RuZn4 (space group I4/m), (110) surface, 8.8 Å film by HSE06 -> work function 3.37 eV
Y₄PdZn₂Al, slab cut parallel to the (10-10) plane, about 7 Å thick ({211} on the underlying cubic axes) by r2SCAN -> work function 3.22 eV
CoCuSnBi (space group P3m1, no. 156), (11-20) slab, 4.1 Å film by BEEF-vdW -> work function 4.37 eV
zirconium monotelluride (ZrTe), slab cut parallel to the (110) plane, about 10 Å thick by HISS (remark: doubtful: this k-mesh is coarse for a metal) -> work function 3.73 eV
NiCu2Al2 (space group Cm), (010) surface, 5.3 Å film by r2SCAN+rVV10 -> work function 4.49 eV
Zr₃Se₂ (space group I4/mmm, no. 139), (100) slab, 5.5 Å film by PBEsol -> work function 3.68 eV
MgSc4C2S (space group P-6m2), (11-20) surface, 6.7 Å film by HSE06 -> work function 2.82 eV
Ni₅SnAs₂, slab cut parallel to the (001) plane, about 11 Å thick (on the ordered crystal's own axes), with Bi for the outermost As by PBEsol -> work function 4.18 eV
Sc₃Te₂S₂ (space group C2/m, no. 12), (110) slab, 10.7 Å film by PBEsol -> work function 4.42 eV
Ti₃Mo₅ (space group C2/m, no. 12), (010) slab, 9.0 Å film by r2SCAN+D3(BJ)-ATM -> work function 4.59 eV
NbRuNiAl (space group F-43m, no. 216), (110) slab, 10.7 Å film by PBEsol -> work function 4.46 eV
HfNi₂Te₃ (space group C2/m, no. 12), (001) slab, 7.1 Å film by LDA -> work function 4.79 eV